Computed values

r2SCAN+U gives monoclinic CLi2MnO7P (P21/m) a magnetic moment per atom of 0.33 μB per atom.
r2SCAN+rVV10 predicts that RbLiNpBr6 (P-31c) has a magnetic moment per atom of 0.00 μB per atom.
DFT (r2SCAN) gives orthorhombic CuGa4MnSc2 (Amm2) a magnetic moment per atom of 0.00 μB per atom.
DFT (r2SCAN) gives cubic MgO6PaRa2 (Fm-3m) a magnetic moment per atom of 0.10 μB per atom.